interstitial H in amorphous InGaZnO4 of low density (5.24 g/cm³), 168-atom sample no. 2, Fermi level at the conduction band minimum, against ½H2 by HISS (remark: a learned potential made the glass; not checked against measurements) => minimum formation energy among the sites for charge +1 -0.40 eV, most-stable-site formation energy (charge -1, only hydridic H counted at -1) 0.34 eV, formation energy of the charge -1 defect at its most stable site as an OH group with two electrons trapped alongside -0.13 eV